Q: What does r2SCAN+rVV10 give for Nd7NiBr12 (R-3)?
A: The volume is 32.7 Å³/atom.

Task: estimate the r2SCAN+rVV10 result for Rb2Ac2PaSe6 (C2/m).
Answer: volume 37.3 Å³/atom

Task: estimate the r²SCAN result for YSc5Ag4 (P4/mmm).
Answer: volume 21.7 Å³/atom

Q: What does r²SCAN give for Ba7AgAu4 (Cm)?
A: The volume is 41.2 Å³/atom.

Q: What does r²SCAN give for IrCu7 (Fm-3m)?
A: The volume is 11.9 Å³/atom.

Q: What does r²SCAN give for La2IrPdC (P4/mmm)?
A: The volume is 21.8 Å³/atom.

Q: What does r²SCAN give for Y6C3Cl5 (C2/m)?
A: The volume is 21.2 Å³/atom.

Task: estimate the r²SCAN result for ZrVFe4 (F-43m).
Answer: volume 13.8 Å³/atom

Q: What does r2SCAN+U+rVV10 give for CsWBr6 (C2/c)?
A: The volume is 32.2 Å³/atom.

Q: What does r2SCAN+rVV10 give for Tl3Ce3FeSe8 (R-3m)?
A: The volume is 30.6 Å³/atom.

Q: What does r2SCAN+U+rVV10 give for Ti3SBr6Cl (P3m1)?
A: The volume is 26.0 Å³/atom.

Q: What does r²SCAN give for RbInHfF6 (P-31c)?
A: The volume is 18.2 Å³/atom.

Task: estimate the r2SCAN+U result for HgMn3O7 (R-3).
Answer: volume 12.2 Å³/atom

Task: estimate the r²SCAN result for FeIrTe4 (P21/c).
Answer: volume 23.2 Å³/atom

Task: estimate the r²SCAN result for K4Pb3O8 (R-3m).
Answer: volume 17.8 Å³/atom

Task: estimate the r²SCAN result for BaPtIn6 (P4/mmm).
Answer: volume 26.5 Å³/atom

Q: What does r²SCAN give for CrFeRuSi (F-43m)?
A: The volume is 11.8 Å³/atom.

Task: estimate the r²SCAN result for Zr2CoCu (Amm2).
Answer: volume 17.0 Å³/atom

Task: estimate the r²SCAN result for BaNiCu2 (R3m).
Answer: volume 20.5 Å³/atom

Q: What does r²SCAN give for Fe(IO3)3 (P63)?
A: The volume is 15.1 Å³/atom.

Q: What does r2SCAN+U give for Na2NiInO4 (P2/m)?
A: The volume is 11.2 Å³/atom.

Q: What does r2SCAN+rVV10 give for Rb6Au3BrCl2 (C2/m)?
A: The volume is 38.4 Å³/atom.

Task: estimate the r²SCAN result for CrCmPoO6 (P-31c).
Answer: volume 13.5 Å³/atom

Task: estimate the r²SCAN result for K2NaNpO4 (P2/m).
Answer: volume 15.9 Å³/atom